Calculated properties

Formula & Symmetry & Theory & Shear modulus μ [GPa] & Young's modulus E [GPa] \\
\hline
Na$_{3}$CoCO$_{7}$P & P2$_{1}$/m, no. 11 & r²SCAN+U & 22 & 59 \\
PbSi$_{7}$ & P$\bar{4}$3m, no. 215 & r²SCAN+rVV10 & 54 & 134 \\